{"formula": "ordered Hf0.5Ti0.5NBr0.25Cl0.75", "sg": "#6", "xc": "PBE+D3(BJ)", "energy of mixing from HfTiN2Cl2 and HfTiN2Br2 in the P21/m structure [meV/atom]": 6.164}